First-principles data

With harmonic transition-state theory on optB88-vdW//rev-vdW-DF2, we obtain for the reaction CH3CHO* → CH3CO* + H* on Cu(111) (remark: the same calculation in rev-vdW-DF2 missed its lab check on barriers) a log10(k<sub>f</sub>/s⁻¹) at 200 °C of 4.3, a log10(k<sub>f</sub>/s⁻¹) at 300 °C of 5.7, a log10(k<sub>f</sub>/s⁻¹) at 400 °C of 6.6, a 300 °C reverse rate constant per site at unit coverages, log10(k/s⁻¹) of 8.1 and a log10 γ at 300 °C, γ = reaction probability per gas-surface collision of -6.9.
Calculations on the gas-phase reaction InMe2(NMe2) → InHMe2 + MeN=CH2 with transition-state theory on r2SCAN-D4//PBE0-D3(BJ) (remark: not checked against measurements) yield a log10 k∞ (s⁻¹) at 200 °C of -0.8, a log10 k∞ (s⁻¹) at 300 °C of 1.7 and a log10 k∞ (s⁻¹) at 400 °C of 3.5.
With HSE06 on r2SCAN+rVV10 geometries, we obtain for an isolated slab with 8 metal-atom layers built from bulk ferroelectric Pca21 HfO<sub>2</sub> in the (101) orientation (in-plane lattice biaxially strained by +3%, c is the polar axis, negative face decorated with H⁺ and positive face with OH⁻, each at 1 per 39 Å²) (remark: not checked against measurements; sensitive to the arrangement of H; the k-mesh can miss a band edge) an ionization potential of the positively poled surface of 7.82 eV, an ionization energy of the negative polar surface of 5.86 eV, an EA of the positively polarized surface of 3.43 eV, an electron affinity χ of the negatively poled surface of 1.47 eV and a calculated E<sub>g</sub> (counting any surface states) of 4.39 eV.
With PBE0-D3(BJ)//ωB97X-D3(BJ), we obtain for gaseous NHF (name: fluorohydridonitrogen) (remark: not checked against measurements) a vertical IP of 12.21 eV, an EA (vertical) of 0.32 eV, an adiabatic electron affinity (anion is a weakly bound complex of fragments) of 1.13 eV and a vertical detachment energy of the anion (weakly bound fragments) of 3.87 eV.
With HSE06, we obtain for polar orthorhombic (Pca21) HfO2 with Mn on 6.25% of the cation sites and compensating vacancies on 3.12% of the O sites (stress-free, one quasi-random Hf30Mn2O62 cell) (remark: not checked against measurements) a calculated E<sub>g</sub> (counting any defect levels) of 3.77 eV.
With ωB97M-V//ωB97X-D3(BJ), we obtain for an intermediate of the gas-phase ligand exchange TiF4 + AlH3 → TiHF3 + AlH2F (singlet, with both the old and the new bonds) (remark: not checked against measurements) a relative enthalpy ΔH at 298 K (isolated reactants taken as zero) of -86.6 kJ mol⁻¹.
With rev-vdW-DF2, we obtain for NH<sub>3</sub>/Ru(0001) with 1.3 preadsorbed C6H5C2H5 per nm² (1.59 nm² cell, PhEt: ethylbenzene) (remark: this method missed its lab check on clean surfaces; the clean surface's cell may differ in width) an E<sub>ads</sub> − E<sub>ads</sub>(clean surface), positive if weaker of 0.20 eV.
With HSE06 at r2SCAN's lattice, we obtain for a Si-on-C antisite defect adjacent to a vanadium atom occupying a Si lattice site in 4H-SiC (4H polytype, charge +2, Cs symmetry, local vibrational mode: the 2nd highest of 5, mostly of atoms other than the defect's Si, in a phonon gap) (remark: its lab check passed, but had no case like this) a vibrational frequency in the harmonic approximation of 713 1/cm.
Calculations on a supported W_6 cluster on bare AlN(10-10) (no chemical reaction with the support) with rev-vdW-DF2 (remark: the same calculation in r2SCAN+rVV10 missed its lab check; a larger cell may hold a lower, longer shape; the flat form isn't level) yield an energy of the heaped or upright form less the flat-lying form of 0.22 eV.
Calculations on gaseous SiMe2(OtBu) (name: (tert-butoxo)dimethylsilicon) with binary-encounter-Bethe (BEB) theory on Hartree-Fock orbitals with an ωB97M-V threshold (remark: not checked against measurements) yield a total ionization cross section at an incident electron energy of 50 eV of 19.5 Å², a total ionization cross section at an incident electron energy of 70 eV of 20.8 Å², a total ionization cross section at an incident electron energy of 100 eV of 20.2 Å², a total ionization cross section at an incident electron energy of 200 eV of 16.1 Å², a total ionization cross section at an incident electron energy of 500 eV of 9.40 Å² and a total ionization cross section at an incident electron energy of 1000 eV of 5.69 Å².
With DD-r2SCAN, we obtain for N in an interstitial position in monoclinic Ga<sub>2</sub>O<sub>3</sub> (energetically preferred configuration in each charge state) (remark: the supercell may bias an open shell's anisotropy; not checked against measurements) a strain derivative of the defect formation energy, dE_f/dε, for biaxial tension in the (001) plane, q = +1, E<sub>F</sub> at the VBM of -68 meV/% and a slope of defect formation energy vs. tensile strain, uniaxial stress along [100], charge +1, Fermi level at the valence band edge of -12 meV/%.
Calculations on gaseous Ir(Me-amd)(CO)⁺ (cation of: carbonyl(N,N'-dimethylacetamidinato)iridium) with ωB97M-V//ωB97X-D3(BJ) yield a 2S+1 (ground state) of 2.